Calculated properties

* PdPbS2Te (C2/m): r2SCAN+rVV10 mean distance between the lead site and the 3 closest atoms 2.765 Å
* Y2Co2CPb2 (C2/m, monoclinic): DFT-PBEsol mean distance between the lead site and the 3 closest atoms 2.623 Å
* SnPb7Se4Te4 (Pm, monoclinic): r2SCAN+rVV10 mean distance between the lead site and the 3 closest atoms 3.102 Å